Calculated properties

With DFT (PBEsol), we obtain for MgSc₂HfO₆ [R3] a low-frequency dielectric constant of 17.3.